Computed values

| Crystal | Space group | System | Method | Result |
|---|---|---|---|---|
| MgIn$_{8}$ | I4/mmm, No. 139 | - | r2SCAN meta-GGA | lowest zone-centre optic mode frequency (negative when imaginary) 24.47 cm-1 |
| LiRhS2 | P-3m1 | - | PBEsol+SOC | computed bandgap energy 0.73 eV |
| ordered Ba$_{0.5}$Ca$_{1.5}$Ag | P4mm, No. 99 | - | r2SCAN+SOC | DOS near E$_{F}$ (about ±0.4 eV) 0.836 states/eV per atom |
| CuGeTe | Pmn2$_{1}$, No. 31 | - | optPBE-vdW | formation energy per atom 0.07 eV atom⁻¹ |
| MoPd$_{6}$Al | P4/mmm, No. 123 | - | EAM (force field) | Hill shear modulus 36.40 GPa; aggregate Young's modulus Y (VRH) 101.1 GPa; elastic stiffness constant C$_{11}$ 175.8 GPa; elastic stiffness constant C$_{12}$ 131.4 GPa; elastic stiffness constant C$_{13}$ 142.2 GPa; elastic stiffness constant C$_{33}$ 180.1 GPa |
| Ta$_{2}$VC$_{3}$ | P$\bar{3}$m1, No. 164 | - | PET-OMAD-S (machine-learned potential) | lowest zone-centre optic mode frequency (negative when imaginary) 100.6 cm-1 |
| Cs2TeBr3Cl3 | Cm | - | r2SCAN meta-GGA | lowest zone-centre optic mode frequency (negative when imaginary) 28.17 cm-1; direction-averaged optical dielectric constant 3.405; directionally averaged long-wavelength refractive index 1.845 |
| Ti$_{2}$VIr$_{2}$CuGa$_{2}$ | P$\bar{4}$m2, No. 115 | - | r2SCAN meta-GGA | computed bandgap energy 0.00 eV |
| AgHBrI | Pm, No. 6 | - | DFT (PBEsol) | lowest zone-centre optic mode frequency (negative when imaginary) -26.64 cm-1; direction-averaged optical dielectric constant 5.048; directionally averaged long-wavelength refractive index 2.247 |
| Ti$_{2}$S$_{3}$ | Immm, No. 71 | - | HSE06 hybrid DFT | DOS near E$_{F}$ (about ±0.4 eV) 0.429 states/eV per atom |
| AgCuCdSiSe$_{4}$ | I$\bar{4}$, No. 82 | - | DFT (PBEsol) | elastic stiffness constant C$_{33}$ 75.93 GPa; elastic stiffness constant C$_{44}$ 27.07 GPa; ν$_{VRH}$ 0.359; isotropic aggregate V$_{P}$ 4.032 km/s; v$_{t}$ (polycrystal) 1.891 km/s; elastic-constant Debye temperature T$_{D}$ 221.7 K |
| CuCd$_{2}$GaTe$_{4}$ | I$\bar{4}$2m, No. 121 | - | DFT (PBEsol) | formation energy per atom -0.29 eV atom⁻¹ |
| Al5Si | Cmmm | - | r2SCAN+D3(BJ) | formation energy per atom 0.09 eV atom⁻¹ |
| V$_{2}$CGe | P6$_{3}$/mmc, No. 194 | +1.12% shear strain between [1-100] and [11-20] | r2SCAN+SOC | DOS near E$_{F}$ (about ±0.2 eV) 0.604 states/eV per atom; E$_{strain}$ 0.418 meV per atom; shear stress τ 1.019 GPa |
| Nb$_{2}$AuC | R$\bar{3}$m, No. 166 | +1.5% biaxial strain in the (10-10) plane | DFT-LDA | DOS near E$_{F}$ (about ±0.2 eV) 0.482 states/eV per atom; average band velocity magnitude at E$_{F}$ 4.852 10⁵ m/s; E$_{strain}$ 7.441 meV per atom; ⟨σ$_{∥}$⟩ (tension positive) 5.611 GPa |
| ordered Ga$_{0.5}$Al$_{0.5}$N | R3m, No. 160 | +1.2% biaxial strain in the (0001) plane | DFT (PBEsol) | computed bandgap energy 2.43 eV |